Computed values

H_i in a-Ga2O3, in charge state -1, bonded as H–O(Ga)2 with O–Ga distances 1.82, 2.04 Å, next O 2.0 Å from H by r2SCAN (remark: a learned potential made the glass; this method's wavenumbers just missed their lab check) -> O-H stretching frequency in the harmonic approximation 3478 1/cm, O-H bond length 0.979 Å, QTAIM charge of H 0.63 e
TiTaN2 in I41/amd, substitutional nickel on the titanium site, atomically ordered alloy by optB86b-vdW on r2SCAN geometries (remark: not checked against measurements) -> defect formation energy of dissolved Ni, chemical potentials fixed by bulk Ni and bulk Ti 3.71 eV
reaction CH3CH(CH3)NC(CH3)(O)NCH(CH3)CH3* → iPr-amd* + O* on Cu(111), iPr-amd: N,N'-diisopropylacetamidinate by rev-vdW-DF2 -> TS C···O distance (bond cleavage) 1.65 Å, magnitude of the imaginary vibrational wavenumber at the saddle point, slab kept rigid 323 1/cm, net adsorbate charge at the transition state from Bader analysis -1.33 e, ZPE difference between transition state and initial state -0.02 eV
amorphous InGaZnO4 (cooled at 270 K/ps), Ga atom (bonded to 4 O; 2.32 Å from the defect) at interstitial H (charge +1; as a hydroxyl; nearest metals Ga at 2.3 Å, Zn at 2.5 Å, Zn at 2.6 Å, Ga at 2.6 Å and Zn at 2.8 Å) by r2SCAN (remark: such values missed their lab check; a learned potential made the glass; includes a lasting rearrangement of the glass) -> ⁷¹Ga quadrupolar coupling constant C_Q 12.9 MHz, electric field gradient asymmetry parameter 0.80
Ru (elemental ruthenium) in P63/mmc, (40-43) facet, vicinal, unreconstructed, terrace plane: (10-11), terrace termination: short d_12, edge termination: lowest PBEsol energy, min. CN: 8 (Ru) by LDA on rescaled PBEsol geometries (remark: not checked against measurements) -> vacuum work function 5.25 eV; vs experiment: Ru (hcp, P63/mmc): work function = 4.7 eV
Sr_i in amorphous Si3N4, net charge +2, mean of per-cell minimum-energy sites by r2SCAN (remark: a learned potential made the glass; the guest binds to a flaw of the glass in some cells) -> Bader effective charge of Sr, positive for electron loss 1.57 e, total spin magnetic moment 0 μ_B
isolated neutral Si–Cl atom pair, lowest electronic state found, relative to the separated-atom limit by scalar-relativistic MP2 (remark: not checked against measurements) -> E_int at R = 0.9 Å 101.6 eV, E_int at R = 1 Å 68.47 eV, E_int at R = 1.1 Å 44.14 eV, E_int at R = 1.2 Å 26.85 eV, E_int at R = 1.3 Å 15.12 eV, E_int at R = 1.4 Å 7.422 eV
tetragonal barium metatitanate in P4mm, substitutional nickel on the barium site by r2SCAN (remark: the perfect host is probably unstable at 0 K; this charge state isn't settled) -> nearest-neighbor Ni-O distance (charge state 0) 1.88 Å, magnitude of the Ni displacement from its lattice site for defect charge 0 1.57 Å
Si(100)-(2×1) slab with one OH at the same end of every dimer in a row and one H at the opposite end, S atom (bonded to 2 Si of the surface) of adsorbed atomic S, surface coverage 0.85 nm⁻² by r2SCAN ΔSCF on r2SCAN+rVV10 geometries (remark: its lab check passed, but had no case like this; a bond of the surface opens) -> S 2p3/2 BE (vs. E_vac of the adsorbate-free surface, one-point calibration to experiment) 166.25 eV
Ag (metallic silver) in Fm-3m, Ga on Ag's site at the intrinsic stacking fault on (111) by r2SCAN (VASP) (remark: this method missed its lab check; no larger than its uncertainty) -> Δγ per 1% of sites (dilute random solution estimate) -0.7 mJ/m²
Cd3In in Pm-3m by PBEsol + Boltzmann transport with electron-phonon scattering (remark: the same calculation in r2SCAN missed its lab check on Hall coefficients for a constant mean free path; the lattice has imaginary phonons at 295 K in one or more functionals; may not be converged) -> ordinary R_H (295 K, B → 0) -0.073 ×10⁻¹⁰ m³/C, phonon-limited Hall mobility μ_H at 295 K 0.92 cm²/Vs
gas-phase reaction Ti(NMe2)3(NEt2) → Ti(NMe2)3 + NEt2 by ωB97M(2)//PBE0-D3(BJ) (remark: not checked against measurements) -> enthalpy of bond dissociation at 298 K 338.6 kJ mol⁻¹